Computed values

We ran r²SCAN+rVV10 on orthorhombic ScSbO4 (Pnc2, #30) and found that its volume is 11.5 Å³/atom.